DFT results

## lithium manganese dioxide (P2/c, monoclinic), neutral Li antisite on the Mn site, 32-atom supercell, referenced to the pure elements
DFT (PBE) results
formation energy E_f: 0.0 eV

## CoO2Zn (P-4m2, tetragonal)
r2SCAN meta-GGA results
mean density of states in a window of roughly ±0.4 eV centred on EF: 0.045 states/eV per atom
maximum atom-resolved spin moment: 2.315 μ_B

## Al2CNTi4(10-10) (P-3m1, trigonal), 7.8 Å thick film
DFT (PBE) results
WF: 3.7 eV

## ordered Cd0.4Zn0.6Te (I-4m2, tetragonal)
SevenNet-l3i5 (machine-learned potential) results
Hill-averaged shear modulus GH: 16.00 GPa
Hill-averaged Young's modulus: 42.35 GPa
stiffness matrix element C11: 66.25 GPa
stiffness matrix element C12: 19.36 GPa
stiffness matrix element C13: 33.96 GPa
stiffness matrix element C33: 53.08 GPa

## ordered Sn0.5Si0.5C(11-20) (P3m1, trigonal), 6.7 Å thick film
PBE+D3(BJ) results
E_vac − E_CBM: 4.2 eV

## CdNa2Se4Sn(010) (C2/m, monoclinic), 9.9 Å thick film
PET-OMat-S (machine-learned potential) results
surface formation energy: 0.3 J/m²

## PtSe3TeZr (Cm, monoclinic)
PBE+D3(BJ) results
atomic volume: 24 Å3/atom

## ordered InSe0.5S0.5 (Pm, monoclinic), 2D sheet, 1-layer-thick film
PET-MAD-S 1.6+D3(BJ) (machine-learned potential) results
formation enthalpy: -0.7 eV per atom

## Al3AuLa (I4mm, tetragonal), neutral Au monovacancy, 25-atom supercell, referenced to the pure elements
DFT (PBEsol) results
formation energy E_f: 2.5 eV

## tetragonal scheelite IKO4(001), 13.0 Å thick film
PBE0@PBE results
computed band gap Eg: 5.3 eV

## SSb4SeTe4 (P1, triclinic), I-on-Te substitution (site 1 of 4), 1 out of 12
MACE-MPA-0 (machine-learned potential) results
ΔE_sub: -0.3 eV

## scheelite-type KTcO4 (I41/a)
DFT (PBEsol) results
cell length a: 5.654 angstrom
lattice parameter c: 12.59 angstrom
ρ: 3.316 g/cc
average nearest-neighbor distance ⟨dNN⟩: 1.890 angstrom
average distance between K and its 8 nearest neighbours: 2.813 angstrom
observed: a = 5.654 Å (scheelite, X-ray diffraction)

## La2Ni2In (P4/mbm), (101) surface, 6.9 Å film
PET-OMat-S (machine-learned potential) results
surface formation energy: 1.0 J/m²

## Ge3Si2Sn(100) (I-4m2, tetragonal), H-terminated 8.1 Å slab
DFT (PBE) results
E_vac − E_CBM: 3.5 eV

## ScLa2FeO6 (R-3)
HSE06 hybrid DFT results
remark: not the ground state
maximum atom-resolved spin moment: 2.822 μ_B

## Co3Ge2HfSiTi2 (Pm, monoclinic)
RPBE results
mean density of states in a window of roughly ±0.4 eV centred on EF: 0.721 states/eV per atom

## ordered Sn0.5Ge0.5(0001) (R-3m, rhombohedral), H-terminated 14.4 Å slab
DFT (PBEsol) results
remark: doubtful: the k-points may have missed a band edge, or a crossing of bands
E_vac − E_CBM: 4.6 eV

## chalcopyrite CdSiAs2 (I-42d), In substituting for Cd, 1 in 8
r2SCAN meta-GGA results
cell length a: 5.954 angstrom
lattice parameter c: 10.90 angstrom
mean dopant–neighbour distance over the 4 closest atoms: 2.671 angstrom
ΔV_atom/V_atom: 0.780 %

## Al3AsGaSb3(11-20) (R3m, rhombohedral), 4.3 Å thick film
PET-OMat-S (machine-learned potential) results
surface formation energy: 0.4 J/m²

## SSe3TaW (P3m1, trigonal)
r²SCAN+rVV10 results
remark: doubtful
mean density of states in a window of roughly ±0.4 eV centred on EF: 0.365 states/eV per atom

## As3GaIn2(100) (Imm2, orthorhombic), 8.5 Å thick film
DFT-LDA results
remark: doubtful: it includes the strain energy of another functional's geometry
surface formation energy: 0.6 J/m²

## MgCd3ZnTe5 (R3m), (11-20) surface, 6.8 Å film
DFT (PBEsol) results
E_vac − E_CBM: 3.6 eV

## GeSc2SeTe3 (Imm2), (100) surface, 8.7 Å film
BLYP results
E_vac − E_CBM: 3.8 eV

## χ-Co3W, neutral Co antisite on the W site, supercell of 24 atoms, under cobalt-rich conditions
DFT (PBE) results
formation energy E_f: 0.7 eV